Simulation summary

trigonal Ba₆RhPdIn in #149 by r2SCAN => 5p-projected electron count per Ba site in the occupied bands 6.0, E_F-referenced center of mass of the occupied Ba 5p partial DOS -14.30 eV, 4d-projected electron count per Rh site in the occupied bands 9.1, E_F-referenced center of mass of the occupied Rh 4d partial DOS -1.81 eV, 4d-projected electron count per Pd site in the occupied bands 9.7, E_F-referenced center of mass of the occupied Pd 4d partial DOS -2.93 eV